gaseous TaCl2Br2, name: dibromodichlorotantalum by ωB97X-D3(BJ) -> Hirshfeld charge on the Ta atom 0.48 e, Hirshfeld charge on each Cl atom -0.13 e, Hirshfeld charge on each Br atom -0.11 e, Hirshfeld spin population on the Ta atom 0.77, Hirshfeld spin population on each Cl atom 0.06, Hirshfeld spin population on each Br atom 0.06
bare (0001)-oriented ruthenium surface, surface Ru atom (bonded to 9 Ru, and to Br of the adsorbate; level with the adsorbate-free surface's top heavy atom; one of 3 alike) beside reacted HBr (split into Br (on Ru) and H (on Ru)), adsorbate coverage of 0.99 per nm² by RPBE ΔSCF on r2SCAN+rVV10 geometries (remark: other products may be lower) -> core-level Ru 3d5/2 binding energy (from the Fermi level, calibrated to one measured line) 279.68 eV, core-level Ru 3d5/2 binding-energy shift (relative to the substrate's own line) -0.31 eV